First-principles data

InPbS3 (No. 162)
functional: r2SCAN+D3(BJ)
density: 5.009 g/cm³
mean distance to the nearest neighbour: 2.551 Å
lattice constant a: 6.625 Å
lattice constant c: 7.295 Å
mean distance from the Pb site to its 4 nearest neighbours: 2.647 Å

AlV3O6 (R3)
functional: MACE-MPA-0 (machine-learned potential)
remark: not the ground state
lowest optical phonon at the zone centre (negative if imaginary): 161.3 cm⁻¹

AgZnGaS3 (Cm)
functional: PET-OMAD-S (machine-learned potential)
shear modulus (Hill average): 25.25 GPa
Young's modulus (Hill average): 67.67 GPa
Poisson's ratio (Hill average): 0.340
longitudinal speed of sound in a polycrystal: 4.754 km/s
transverse speed of sound in a polycrystal: 2.342 km/s
elastic Debye temperature: 286.6 K

Cu2HgO4 (No. 141)
functional: HSE06
theoretical band gap: 2.11 eV

Rb2TlGaSe6 (No. 8)
functional: r2SCAN
formation energy: -0.58 eV/atom

Ti2AlAg (No. 123)
functional: r2SCAN
remark: doubtful: a missing or small moment may come from starting with too little spin, or none; without LO-TO splitting
highest zone-center phonon frequency: 319 cm-1

BaSrGe2O6 (No. 225)
functional: HSE06
volume: 11.4 Å³/atom

ScCu2Au2Sn (No. 44)
functional: optB88-vdW
remark: doubtful: the cell and its end members may not have kept one structure
energy of mixing from ScCu4Sn and ScAu4Sn in the F-43m structure: -39.42 meV/atom